compound	system	functional	remark	reaction free energy at 25 °C [kJ/mol]
the aqueous reaction CH3C(O)OOH + GeH(GeH3)(SiH3)2 → CH3COOH + Ge(OH)(GeH3)(SiH3)2	undissociated molecules at 1 mol/L in pure water, no explicit solvent	LC-ωPBE-D3(BJ)/SMD//B3LYP-D4	checked against only a few measurements	-348.1
aqueous exchange reaction with reactants H3PO4 + W(O)2(OH)(NHW(O)2(OH)) and products W(O)2(OH)(OP(O)(OH)2) + W(O)2(OH)(NH2)	purely implicit solvation in pure water, undissociated molecules at 1 M	r2SCAN-D4/SMD//B3LYP-D4	checked against only a few measurements	-41.3
HCl + Sn(OH)3(OSnF3) reaction yielding SnF3Cl + Sn(OH)4 in water	purely implicit solvation in pure water, undissociated molecules at 1 M	DLPNO-CCSD(T)/CBS//B3LYP-D4 plus ωB97M-V/SMD solvation	checked against only a few measurements	-45.0
aqueous reaction H3PO4 + Y(OH)2(OHf(OH)3)(H2O) → P(O)(OH)2(OHf(OH)3) + Y(OH)3(H2O)	purely implicit solvation in pure water, undissociated molecules at 1 M	r2SCAN-D4/SMD//B3LYP-D4	checked against only a few measurements	-9.3